Calculated properties

Calculations on the reaction O-H* + AlMe2(OiPr) → O-AlMe(OiPr)* + CH4 (first ligand exchange) on hydroxylated wurtzite ZnO(0001) surface with a bridging OH density of 5.6 nm⁻² (1.08 nm² supercell) with r2SCAN+rVV10 (remark: not checked against measurements; the polar slab has an unscreened field) yield a reactant adsorption energy (negative if bound) of -3.06 eV, a ΔE_rxn from the separated reactants to the separated products of -3.54 eV, an E(separated products, best site found) − E(separated reactants) of -3.97 eV, a reaction energy from separated reactants to adsorbed products, before desorption of -3.83 eV and a desorption energy E_des (gaseous product) of 0.29 eV.
Calculations on the reaction O-InMe2* + H2O2 → O-InMe(OMe)* + H2O (oxidant's insertion; following O-H* + InMe3 → O-InMe2* + CH4; the grafted In is bonded to one O and one OH of the surface) on low-cristobalite SiO2(101) carrying 4.9 single (Q³) SiOH groups per 100 Å² (cell area 1.63 nm²) with HSE06-D3(BJ)//r2SCAN+rVV10 (remark: not checked against measurements) yield an E_ads before reaction (negative = bound) of -0.82 eV and a reaction energy at the best site found, after byproduct desorption and relative to the separated reactants of -3.33 eV.
Calculations on the reaction In(CH3)3(g) → In(CH3)2* + CH3* (dissociative adsorption; In(CH3)2 goes to the Ge rest atom and CH3 to the Ge adatom) at an adatom and the nearest rest atom (bare Ge and bare Ge) on clean (111) surface of germanium in its 2×2 adatom reconstruction (1.66 nm² supercell) with RPBE//r2SCAN+rVV10 (remark: not checked against measurements) yield a reactant adsorption energy (negative if bound) of 0.01 eV and a reaction energy ΔE, separated reactants → product of -0.73 eV.
Calculations on the etch step F2(g) → F (on the site's neighbour Si) + F (on the site's own Si), with the surface's Si-Si parted (the first reaction of F2 near the Si-Si back bond of (*Si)(*SiH)SiF2; once the site has reacted with 1 HF) on Si(110) with a monolayer of H (one on each outermost Si atom) (cell area 1.25 nm²) with HSE06-D3(BJ)//r2SCAN+rVV10 with a ωB97M-V cluster correction (remark: not checked against measurements; its electronic state is in doubt) yield an E_ads of the reactant (negative if bound) of -0.08 eV.